| Formula | Case | Theory | Remark | Result |
|---|---|---|---|---|
| Ag at the bcc Mo Σ5(001) twist boundary | substituting for Mo, 1.01 solute atoms per nm² | r²SCAN + Landauer transport | this method missed its lab check on pure metals' clean boundaries; may not be converged | solute-induced increase in specific grain boundary resistance 0.010 fΩ m²; RA product 1.12 fΩ m²; average electron reflection coefficient 58.1 %; Landauer–Büttiker conductance per unit area 0.5177 ×10¹⁵ S/m² |
| amorphous In-Ga-Zn oxide (In:Ga:Zn = 1:3:2) | O atom (bonded to 1 In and 2 Zn; 3.12 Å from the defect) at an O vacancy with one H 2.2 Å away (charge -1; as H on metal; the missing O was bonded to 3 Ga; the metals nearest to the vacant site are Ga at 1.6 Å, Ga at 1.6 Å, Ga at 2.5 Å, Ga at 3.2 Å and Ga at 3.3 Å) | LAK on r²SCAN geometries | such values missed their lab check; a learned potential made the glass; metals trap two of the electrons, and in HSE06 such forms are almost never as stable as charge +1 | nuclear quadrupole coupling constant C_Q of ¹⁷O 3.17 MHz |